Simulation summary

PBE0-D3(BJ) run on gas-phase reaction Sn(acac)2 → Sn(acac) + acac, acac: acetylacetonato finished: shortest Sn-O distance to the leaving group in the reactant geometry = 2.145 angstrom, r_max(Sn–O), leaving ligand, reactant = 2.272 angstrom, total bond order to the leaving ligand (Wiberg-Mayer analysis) = 0.82, Bader charge of the leaving ligand in the reactant = -0.73 e, electronic dissociation energy with fragments kept at their geometries in the reactant = 414 kJ/mol
ωB97M-V//ωB97X-D3(BJ) run on gas-phase dissociative ionization e⁻ + AlMe(SMe) → AlMe + SMe⁺ + 2 e⁻ (remark: not checked against measurements) finished: reaction threshold energy from thermochemistry at 0 K = 11.37 eV